Calculated properties

SrB2MnO6 (R-3, no. 148) by GW (G0W0@r2SCAN) -> calculated maximum gap around the Fermi energy 4.088 eV, calculated E_LUMO − E_HOMO 4.088 eV